Calculated properties

MACE-MPA-0 (machine-learned potential) run on In₂GaAs₃ (space group P3m1) finished: heat of formation = -0.26 eV atom⁻¹
DFT (PBEsol) run on InAlO₃ (space group R3c) finished: heat of formation = -2.31 eV atom⁻¹
RPBE run on MgCd₃O₄ (space group P4̄3m) finished: heat of formation = -1.30 eV atom⁻¹
DFT (PBEsol) run on NiAuSn6Bi2 (space group C2) finished: heat of formation = -0.10 eV atom⁻¹